Computed values

Formula & Space group & System & Method & Remark & Electron effective mass m* [mₑ] \\
\hline
In$_5$PAs$_3$Sb & No. 44 & - & HSE06 & - & 0.02 \\
Li$_2$SrGeSe$_4$ & No. 121 & at 0.5 GPa & PBEsol & - & 0.36 \\
BaPdS2 & Cmcm & -1% biaxial strain in the (001) plane & r2SCAN & - & 0.57 \\
Zn8SeTe7 & Pmm2 & - & r2SCAN & - & 0.13 \\
FeSi2 & Cmce & +3% biaxial strain in the (100) plane & r2SCAN & doubtful: two programs disagree under PBEsol & 2.75 \\
Ba$_2$MnP$_2$O$_8$ & No. 12 & - & PBEsol & - & 1.83 \\
common salt (NaCl) & No. 160 & +3% biaxial strain in the (11-20) plane, other dimensions held & PBEsol & - & 0.49 \\
C$_7$H$_4$Cl$_2$O & No. 4 & +1.5% biaxial strain in the (001) plane & HISS & - & 3.45 \\
InAl5As3P3 & P3m1 & - & HSE06 & - & 0.32 \\
C5H12N2S & P21/c & at 1 GPa & rVV10 & doubtful & 3.56 \\
C$_7$H$_6$As$_2$ & No. 4 & - & r²SCAN+rVV10 & - & 1.48 \\
C22H12N2O2S & P-1 & - & optB88-vdW & doubtful & 5.36 \\
RbIBr2 & R-3m & - & SCAN & - & 0.85 \\
GaAl7P2As6 & Pm & +2% biaxial strain in the (100) plane, other dimensions held & r2SCAN & - & 0.22 \\
Lu$_2$Cu$_2$SrPbS$_6$ & No. 38 & +0.75% uniaxial strain along [100] & HSE06 & doubtful & 0.60 \\
LiYO2 & P4/nmm & on the lattice of LiBiO2 & r²SCAN+D3(BJ) & - & 0.61 \\